Computed values

crystal  symmetry  method  remark  m_e* [m0]
tetragonal tantalum dioxyfluoride  P4/mmm, #123  PBEsol  doubtful  0.50
rhombohedral Sc2YAl2N5  R-3m, #166  PBE  -  0.31